DFT results

DFT (PBEsol) run on rhombohedral Y3Sc3Ga2N8 (space group R3m) finished: electron effective mass = 0.30 m_e
r2SCAN meta-GGA run on orthorhombic TiPdGe (space group Pnma) finished: longest distance from Ge to its first shell of neighbours = 2.800 Å
r2SCAN meta-GGA run on Mg7FeO8 (space group P4/mmm) finished: volume = 9.3 Å³/atom
PET-MAD-S 1.6+D3(BJ) (machine-learned potential) run on orthorhombic Rb2Li2ZrTe4 (space group C222) finished: lowest optical phonon at the zone centre (negative if imaginary) = 38.94 cm⁻¹